Computed values

At the DFT (r2SCAN) level, the (101) surface of MgAg6Al2 (Immm) shows an electron work function of 4.57 eV.

At the DFT (r2SCAN) level, the Nb2HfO6(101) surface (P42/mnm) shows a γ_surf of 1.14 J/m2.